{"formula": "gas-phase exchange reaction of (TMEDA)NiCl2 with BH3 yielding (TMEDA)NiHCl and BH2Cl", "case": "tmeda: tetramethylethylenediamine", "xc": "r²SCAN-D4//ωB97X-D3(BJ)", "remark": "not checked against measurements; a ground state's spin is unsure", "ΔH_rxn at 298 K [kJ mol⁻¹]": 64.2}
{"formula": "gas-phase reaction between NbF5 and SiH2 yielding the insertion product Nb(SiH2F)F4", "xc": "r²SCAN-D4//ωB97X-D3(BJ)", "remark": "the same calculation in ωB97M-V missed its lab check on transition metals' reaction enthalpies", "ΔH_rxn at 298 K [kJ mol⁻¹]": -201.5}